Crystal & Symmetry & Case & Theory & Remark & Result \\
\hline
monoclinic hafnium oxide & P2$_1$/c, no. 14 & tin dopant on a hafnium site next to an interstitial hydrogen atom, charge +1, atom: Hf with 7 O at 2.07 to 2.20 Å and 1 H at 2.39 Å, 2.4 Å from the defect & r2SCAN & - & Bader charge of Hf (ground state) 2.64 e; change in the Bader charge of Hf (from the perfect crystal) -0.01 e \\
HZO & Pc, no. 7 & interstitial nitrogen atom, polar orthorhombic phase, Hf and Zr in alternate (001) planes, charge -1, on the O site with 2 Zr at 2.04 to 2.16 Å and 1 Hf at 2.13 Å, atom: Hf with 7 O at 2.04 to 2.87 Å and 1 N at 2.15 Å, 2.2 Å from the defect & r2SCAN & - & Bader charge of Hf (ground state) 2.61 e; change in the Bader charge of Hf (from the perfect crystal) -0.05 e \\
Si(100)(2×1) with 0.5 ML NH$_2$ and 0.5 ML H paired on each dimer, with NH$_2$ confined to one side of the row & - & Hf atom (in Cl3Hf; bonded to 3 Cl, and to 2 N of the surface) of the adsorbed product of the step N-H* + HfCl4 → N-HfCl3* + HCl, coverage 0.85 per nm² & r2SCAN on r2SCAN+rVV10 geometries & the product may have lower forms; less sure, as electrons probably drifted into a level that the hole pulls down & Bader charge of Hf (with the core hole, counting its charge) 2.35 e; adsorbate's gain of Bader electrons with the core hole (which overstates the charge transfer) 0.51 \\
β-Si3N4(0001) with 6.0 NH2 and 6.0 NH per nm² & - & Hf atom (in C4H14HfN3; bonded to 3 N, and to 2 N of the surface) of the adsorbed product of the step N-Hf(NMe2)3* + NH3 → N-Hf(NH2)(NMe2)2* + HNMe2 (earlier: Hf(NMe2)4 binds at N-H and loses NMe2 as HNMe2), coverage 0.67 per nm² & r2SCAN on r2SCAN+rVV10 geometries & the product may have lower forms & Bader charge of Hf (ground state) 2.41 e; Bader charge of Hf (with the core hole, counting its charge) 2.42 e; adsorbate's gain of Bader electrons with the core hole (which overstates the charge transfer) 0.35 \\